Formula & Space group & Case & Method & Result \\
\hline
In₂KCs₂I₅ & C2/m & - & GGA-PBEsol & theoretical density 4.204 g/cm³; mean nearest-neighbour distance 3.467 Å; unit-cell parameter a 17.12 Å; b 5.055 Å; unit-cell edge length c 12.22 Å; ∠(a, c) of the conventional cell 119.1 degrees \\
CuCrSe2 & R3m & at 10 GPa & r2SCAN+rVV10 & calculated bandgap energy 0.00 eV \\
Ba₆SSe₃Te₂ & C2/m & - & GGA-PBEsol & heat of formation -1.97 eV/atom \\
In2Ga2N3As & P3m1 & - & r2SCAN+D4 & near-Fermi-level density of states (DOS, window half-width ≈ 0.2 eV) 0.069 states/eV per atom \\